Simulation summary

Gd2Sn2O7(110) on top of tetragonal ZrO2(100)
functional: r2SCAN+rVV10 with HSE06 band edges
remark: 4f levels left out
Ev(Gd2Sn2O7) - Ev(ZrO2): -0.26 eV
Ec(Gd2Sn2O7) - Ec(ZrO2): -1.40 eV

ZnPtF6(01-12) with a CoSn2(101) overlayer
functional: r2SCAN+rVV10
remark: this method failed a lab check: work of separation
work of separation W_sep: 0.55 J/m²

AlInP2(100) [zincblende (110)] with a Bi2Ru2O7(110) overlayer
functional: r2SCAN+rVV10
remark: this method failed a lab check: work of separation
work of separation W_sep: 1.71 J/m²

crystalline TaWC2/Al2O3, with 4.5 O/nm² at the interface
functional: r2SCAN with HSE06 band edges
remark: a learned potential made the glass; doubtful
φBp: 4.176 eV

Ta3N5(110) covered by Sr(111)
functional: r2SCAN+rVV10
interlayer distance at the interface: 1.68 Å

NbP(101) with a 1T'-MoTe2(001) overlayer
functional: r2SCAN+rVV10
work of separation W_sep: 0.73 J/m²
minimum interfacial distance: 2.75 Å
work function of MoTe2 minus that of NbP: 0.24 eV

HfSe2(0001) with an Au2O3(100) overlayer
functional: r2SCAN+rVV10
work of separation W_sep: 0.44 J/m²
minimum interfacial distance: 2.50 Å
interface dipole: 1.13 eV

PbSnO3/SrZr0.75Sn0.25O3 on PbSnO3(001)
functional: a dielectric-dependent hybrid + SOC
remark: this method failed a lab check: barrier for electrons
Ec(SrZr0.75Sn0.25O3) - Ec(PbSnO3): 2.175 eV

monolayer MoSSe (Se side down) on Zn(0001)
functional: r2SCAN+rVV10 with HSE06 band edges
remark: this method failed a lab check: a barrier's change between two contacts, against spectra
φBn: 0.633 eV
φBp: 1.315 eV

YF3(010) on top of rhombohedral GeTe(11-20)
functional: r2SCAN+rVV10 with HSE06 band edges
Ev(YF3) - Ev(GeTe): -6.15 eV
Ec(YF3) - Ec(GeTe): 3.46 eV

a-SiO2/mostly crystalline HfO2 interface with a 50/50 Ge/Nb mixed-oxide layer
functional: DFT (r2SCAN)
remark: a learned potential made the glass
gate threshold voltage shift: -0.135 V
added thickness: 3.091 Å
per-cation energy referenced to the corresponding crystalline oxide: 0.145 eV

crystalline IrMo/ZrO2, with 4.5 O/nm² at the interface
functional: r2SCAN with HSE06 band edges
remark: a learned potential made the glass; doubtful
φBp: 3.196 eV

GaP(110) with a Sr3P2O8(0001) overlayer
functional: r2SCAN+rVV10
work of separation W_sep: 0.27 J/m²
minimum interfacial distance: 3.23 Å
interface dipole: -0.53 eV

Ia-3 Gd2O3(110) on R-3m CaCN2(01-12)
functional: r2SCAN+rVV10
work of separation W_sep: 1.55 J/m²
minimum interfacial distance: 2.32 Å
interface dipole: -1.33 eV

crystalline Ti3ZrC4/Al2O3
functional: r2SCAN with HSE06 band edges
remark: a learned potential made the glass; doubtful
φBp: 3.799 eV

Au2Bi on 6H-SiC(0001)
functional: r2SCAN with HSE06 band edges
remark: this method failed its lab check
φBn: 1.16 eV
φBp: 1.75 eV

SrS2(112) with a Fe(100) overlayer
functional: r2SCAN+rVV10
minimum interfacial distance: 2.29 Å
interface dipole: 0.96 eV

β-Al0.25Ga1.75O3/β-Al0.25In0.25Ga1.5O3 on β-Al1.5In0.5O3(010)
functional: a dielectric-dependent hybrid + SOC
remark: this method failed a lab check: barrier for holes
Ev(β-Al0.25Ga1.75O3) - Ev(β-Al0.25In0.25Ga1.5O3): -0.018 eV

ZnF2(100) covered by Re(0001)
functional: r2SCAN+rVV10
remark: the interface didn't stay intact
interlayer distance at the interface: 1.69 Å

Mg2Si(111) with a Pt(110) overlayer
functional: r2SCAN+rVV10
minimum interfacial distance: 2.34 Å
interface dipole: 2.32 eV

Si0.59375Ge0.40625/Si on Si0.5Ge0.5(001)
functional: HSE06 + SOC
Ec(Si) - Ec(Si0.59375Ge0.40625): -0.339 eV
Ev(Si0.59375Ge0.40625) - Ev(Si): 0.208 eV
calculated Eg(Si0.59375Ge0.40625): 0.924 eV
calculated Eg(Si): 0.793 eV

I4/mmm VNi3(001) on R-3m Cs2O(0001)
functional: r2SCAN+rVV10
remark: this method failed a lab check: work of separation
work of separation W_sep: 0.69 J/m²

rhombohedral CuAlO2(01-12) on top of InGaN2(100) [wurtzite (11-20)]
functional: r2SCAN+rVV10 with HSE06 band edges
Ev(CuAlO2) - Ev(InGaN2): 0.59 eV
Ec(CuAlO2) - Ec(InGaN2): 2.49 eV

Cmcm ZrSi(010) on Fm-3m Co(100)
functional: r2SCAN+rVV10
work of separation W_sep: 3.85 J/m²
minimum interfacial distance: 2.25 Å
work function of ZrSi minus that of Co: 0.07 eV